| Compound | Space group | Theory | Bulk elastic modulus [GPa] |
|---|---|---|---|
| BaLi2AgZn | I4mm | DFT-HSE06 | 21 |